DFT results

* LuSeCl (F-43m): r²SCAN hole mass (harmonic mean over directions) 0.624 m_e, median energy of the optical transitions 6.466 eV
* scandium zirconium oxide Sc3ZrO (Pm-3m), on the lattice of Y3ZrO: HSE06 calculated band gap 0.00 eV